At the r2SCAN+rVV10 level, monoclinic K3TlS3 (C2/m) shows a band centre from the valence band top (filled shells, S 3p) of -0.85 eV.
According to r²SCAN, orthorhombic ScCuP2 (Fmm2) has a states at the Fermi level per eV per atom of its element (Sc 3d) of 0.17, a states at the Fermi level per eV per atom of its element (Cu 3d) of 0.068 and a states at the Fermi level per eV per atom of its element (P 3p) of 0.15.
According to r2SCAN+rVV10, Sr2Ac2S5 (Cmce) has a mean Bader charge (Sr) of 1.54 e, a mean Bader charge (Ac) of 2.02 e and a mean Bader charge (S) of -1.43 e.
At the r²SCAN level, monoclinic Sr2Ag6ZnIn (C2/m) shows an energy of formation of -0.16 eV per atom.